Calculated properties

Ir₃B₂ (001) in Imma, terminated by 2 Ir, with B beneath by r2SCAN => outer atoms move out from slab middle (Ir) -0.05 Å
TmPdGa2 in Cmcm, (001) surface, ending in Ga over TmPd by r2SCAN => outer atoms move out from slab middle (Ga) -0.22 Å
PtZn₂Al₆ (011) in Immm, Al-terminated, with Zn, Al and Al beneath by r2SCAN => outer atoms move out from slab middle (Al) -0.14 Å
HfVGe (101) in I4/mmm, terminated by a half layer of V, with Hf beneath by r2SCAN => outer atoms move out from slab middle (V) -0.04 Å
La2GaN3 in C2/c, (10-1) surface, ending in LaGa over LaN2 by r2SCAN => outer atoms move out from slab middle (La) -0.37 Å, outer atoms move out from slab middle (Ga) -0.32 Å
Ca3Al2N4 in C2/c, (110) surface, ending in Ca over N by r2SCAN => outer atoms move out from slab middle (Ca) -0.02 Å
C₈H₂₄Cl₄N₂Pb (100) in Cmc2₁, H-terminated, with 2 H, C and C beneath by r2SCAN+rVV10 => outer atoms move out from slab middle (H) -0.47 Å
C₁₅H₁₀AgN₅O₄ (001) in P2₁, terminated by H (out of CH), with H, C, C (out of CH) and H beneath by r2SCAN+rVV10 => outer atoms move out from slab middle (H) -0.04 Å
BiAsS3 in Pnma, (001) surface, ending in S over Bi by r2SCAN+rVV10 => outer atoms move out from slab middle (S) 0.02 Å
CaZn₂As₂ (10-11) in P-3m1, Zn-terminated, with As beneath by r2SCAN => outer atoms move out from slab middle (Zn) -0.54 Å
Sc2O2Te in I4/mmm, (103) surface, ending in O over Sc2Te by r2SCAN => outer atoms move out from slab middle (O) -0.03 Å
Cd₂OSe (110) in I-42d, Cd-terminated, with OSe beneath by r2SCAN => outer atoms move out from slab middle (Cd) -0.48 Å
CdMo₆S₈ (11-20) in R-3, S-terminated, with S beneath by r2SCAN => outer atoms move out from slab middle (S) 0.04 Å
C₁₃H₁₀CdFNO₅ (-111) in P-1, terminated by O (out of C₂O₂), with CHO (out of C₂H₅O₂F), CH₄OF (out of C₂H₅O₂F), C₂O (out of C₂O₂) and 2 C beneath by r2SCAN+rVV10 => outer atoms move out from slab middle (O) 0.02 Å
Sc₅Zr₄N₁₀ (001) in C2/m, terminated by a half layer of N, with ZrN beneath by r2SCAN => outer atoms move out from slab middle (N) -0.18 Å
B19′ ZrCu martensite (001), Zr-terminated, with Cu beneath by r2SCAN => outer atoms move out from slab middle (Zr) -0.14 Å
Ba₃Al₂Sn₂ (013) in Immm, Ba-terminated, with Al beneath by r2SCAN => outer atoms move out from slab middle (Ba) -0.20 Å
Hf₃NiSb₇ (100) in Pnma, Sb-terminated, with Sb and Ni beneath by r2SCAN => outer atoms move out from slab middle (Sb) 0.01 Å
NdMnGeH (001) in P4/nmm, terminated by a half layer of H, with Nd beneath by r2SCAN => outer atoms move out from slab middle (H) -0.14 Å
beta-Na₂ThF₆ (10-10), F-terminated, with Na beneath by r2SCAN => outer atoms move out from slab middle (F) -0.16 Å
Ba₂MgO₃ (010) in C2/c, terminated by 2 Ba, with 2 O beneath by r2SCAN => outer atoms move out from slab middle (Ba) -0.12 Å
K2Mg(CO3)2·4H2O in P21/c, (10-1) surface, ending in H over H, O2H2, O and KC by r2SCAN+rVV10 => outer atoms move out from slab middle (H) 0.07 Å
double perovskite lanthanum zinc titanate (10-1), O-terminated, with O and O beneath by r2SCAN => outer atoms move out from slab middle (O) -0.28 Å
Co₃Ga (110) in Fm-3m, Co₃Ga-terminated, with Co₃Ga beneath by r2SCAN => outer atoms move out from slab middle (Co) -0.07 Å, outer atoms move out from slab middle (Ga) 0.17 Å
YMnSe₃ (100) in Pnma, Se-terminated, with Y beneath by r2SCAN => outer atoms move out from slab middle (Se) 0.14 Å
ScGeSe (001) in P4/nmm, Se-terminated, with Sc beneath by r2SCAN => outer atoms move out from slab middle (Se) 0.12 Å
SrScSi₄N₇ (10-10) in P6₃mc, N-terminated, with SrSi (out of SrScSi), 2 N, Sc (out of SrScSi), 2 Si, 2 N and Si₂N₃ beneath by r2SCAN => outer atoms move out from slab middle (N) -0.05 Å
La(CN₂)F (100) in Cmcm, La(CN2)F-terminated, with La(CN2)F beneath by r2SCAN => outer atoms move out from slab middle (C) 0.09 Å, outer atoms move out from slab middle (N) 0.07 Å, outer atoms move out from slab middle (La) -0.23 Å, outer atoms move out from slab middle (F) -0.18 Å
tetragonal dimagnesium cobalt pentahydride (201), terminated by 2 H (out of CoH₄), with a half layer of Mg₂H₂, CoH₂ (out of CoH₄) and 2 Mg beneath by r2SCAN => outer atoms move out from slab middle (H) -0.10 Å
Zr₄CoP (101) in P4/mcc, terminated by 2 Zr, with CoP beneath by r2SCAN => outer atoms move out from slab middle (Zr) -0.15 Å
cubic rubidium hexafluorotitanate(IV) in Fm-3m, (110) surface plane, terminated by 2 F, with Rb₂TiF₂ beneath by r2SCAN => outer atoms move out from slab middle (F) -0.09 Å
BaCuO2(O2) in P-1, (001) surface, ending in O over BaO by r2SCAN => outer atoms move out from slab middle (O) 0.14 Å